crystal & symmetry & method & energy of mixing from MgO and ZnO in the Pm-3n structure [meV/atom] \\
\hline
MgZn5O6 & P-4m2 & PBE+D3(BJ) & -3.111 \\